Computed values

Within DFT-PBEsol, a (11-20) film of NiF3 (about 10 Å thick, with H for the outermost F) is found to have a height between the outermost atoms of 8.550 Å and a distance from a replaced site to the nearest atom of the rest of the film of 1.423 Å. A nanosheet of CuC4NH3I [P-1] (1 layer thick) was studied in HSE06+D3, where its height between the outermost atoms equals 5.522 Å, its lattice constant a equals 4.253 Å and its lattice constant b equals 8.975 Å. Within DFT-r2SCAN, a neutral Se-on-Ta antisite in a sheet of TaSe2 (36-atom cell) is found to have a height between the outermost atoms of 3.598 Å, a mean outward shift of the defect site's first shell of neighbours of 0.187 Å and a largest shift of a host atom of 0.243 Å. A neutral Al vacancy in a sheet of CoAlCl6 (32-atom cell) was studied in DFT-r2SCAN (remark: doubtful: the run may have ended in a false, metastable or unconverged electronic or spin state), where its height between the outermost atoms equals 2.741 Å, its mean outward shift of the defect site's first shell of neighbours equals 0.052 Å and its largest shift of a host atom equals 0.137 Å. Sb_Hf (next to 6 S) in a sheet of Hf2TiS5Se (dopant: Sb, 16.7%) was studied in DFT-r2SCAN, where its height between the outermost atoms equals 3.067 Å, its mean distance from the doped site to its 6 nearest neighbours equals 2.571 Å and its change in area per atom equals 0.942 %. Neutral V_At in a sheet of CdAt2 (36-atom supercell) was studied in DFT-r2SCAN, where its height between the outermost atoms equals 3.770 Å, its mean outward shift of the defect site's first shell of neighbours equals 0.372 Å and its largest shift of a host atom equals 0.373 Å. Cl_Te (3-fold site) in a sheet of As2Te3 (dopant: Cl, 8.33%) was studied in DFT-r2SCAN, where its height between the outermost atoms equals 7.159 Å, its mean distance from the doped site to its 3 nearest neighbours equals 2.820 Å and its change in area per atom equals 0.699 %. Within HSE06+D3, a nanosheet of HBiSe2O6 [Cc] (1 layer thick) is found to have a height between the outermost atoms of 5.014 Å, a lattice constant a of 4.688 Å and a lattice constant b of 4.745 Å. Within DFT-r2SCAN, neutral V_Ta in a sheet of NaTaOCl4 (28-atom supercell) is found to have a height between the outermost atoms of 4.962 Å and a largest shift of a host atom of 2.338 Å. Within DFT-r2SCAN, a neutral Nb vacancy (site 1 of 2) in a sheet of SnTiNb2S8 (36-atom cell) is found to have a height between the outermost atoms of 3.104 Å, a mean outward shift of the defect site's first shell of neighbours of 0.031 Å and a largest shift of a host atom of 0.437 Å. Neutral V_Zr in a sheet of Zr2TaSe6 (36-atom supercell) was studied in DFT-r2SCAN, where its height between the outermost atoms equals 3.171 Å, its mean outward shift of the defect site's first shell of neighbours equals 0.015 Å and its largest shift of a host atom equals 0.197 Å. Within DFT-r2SCAN, neutral V_Sb in a sheet of InSbSe3 (35-atom supercell) is found to have a height between the outermost atoms of 6.643 Å, a mean outward shift of the defect site's first shell of neighbours of 0.053 Å and a largest shift of a host atom of 0.197 Å. Within DFT-r2SCAN, neutral V_Mn in a sheet of Mg2MnI6 (36-atom supercell) is found to have a height between the outermost atoms of 3.413 Å, a mean outward shift of the defect site's first shell of neighbours of 0.106 Å and a largest shift of a host atom of 0.126 Å. Within DFT-PBEsol, Br_Se in a sheet of NiSe2 (dopant: Br, 5.56%) is found to have a height between the outermost atoms of 2.858 Å, a mean distance from the doped site to its 3 nearest neighbours of 2.583 Å and a change in area per atom of -0.058 %. Neutral Se_S in a sheet of In3GaSe3S (32-atom supercell) was studied in DFT-HSE06, where its height between the outermost atoms equals 5.352 Å, its mean outward shift of the defect site's first shell of neighbours equals 0.030 Å and its largest shift of a host atom equals 0.048 Å. Within DFT-r2SCAN, neutral Te_Se in a sheet of W2SeTe3 (36-atom supercell) is found to have a height between the outermost atoms of 4.208 Å, a mean outward shift of the defect site's first shell of neighbours of -0.007 Å and a largest shift of a host atom of 0.040 Å.